Calculated properties

rev-vdW-DF2//r2SCAN+rVV10 run on amorphous SiO2 after drying, with exposed, strained Si and a free OH coverage of 1.4 per nm², reaction aniline → NHPh* + H* (by N-H scission, opening one of the surface's Si-O bonds), 1.45 nm² cell (remark: r2SCAN+rVV10 missed its lab check on barriers; one patch of a glass that a learned potential made; the slab has a lower form) finished: transition-state energy relative to the adsorbed state = 0.60 eV, apparent barrier (transition state vs. separated reactants) = -1.04 eV
RPBE//r2SCAN+rVV10 run on hydroxylated monoclinic HfO2(001) with 7.6 bridging OH/nm², reaction O-H* + O-MoO2Cl* → (O)2MoO2* + HCl (later ligand exchange; following O-H* + MoO2Cl2 → O-MoO2Cl* + HCl; the grafted Mo is bonded to two O and one OH of the surface), 1.06 nm² cell (remark: r2SCAN+rVV10 missed its lab check on barriers; a lower path may exist; the products lie above the transition state; the saddle covers only part of the step) finished: ΔE‡ = 0.73 eV, overall reaction barrier, maximum energy rise from any state to a subsequent state, including product desorption = 0.95 eV
HSE06-D3(BJ)//r2SCAN+rVV10 run on otherwise adsorbate-free Si(001)-(2×1), reaction OH* → O* + H* (decomposition of an adsorbed fragment; the group's H moves to a surface Si atom that is two bonds from its site, and its O atom bonds to a surface Si atom that is bonded to its site) at the two atoms of one dimer (Si-OH and Si-H), 2.36 nm² cell (remark: r2SCAN+rVV10 missed its lab check on barriers; a spin crossing wasn't calculated; its electronic state is in doubt) finished: E_act, measured from the start of the reaction coordinate = 1.92 eV, energy barrier of the reverse step = 1.81 eV
RPBE//r2SCAN+rVV10 run on clean surface of amorphous InGaZnO4, etch step CCl4(g) → CCl3 (on 1 Ga and 1 O) + Cl (on 2 Zn) (CCl4 breaking its C-Cl bond), 1.16 nm² cell (remark: not checked against measurements; one patch of a glass that a learned potential made; the saddle may be that of another motion) finished: intrinsic barrier from the adsorbed state = 0.27 eV, energy of the transition state relative to the isolated reactants = 0.42 eV, E_b,rev = 2.08 eV, max_(i<j) (E_j − E_i) along the reaction path = 0.42 eV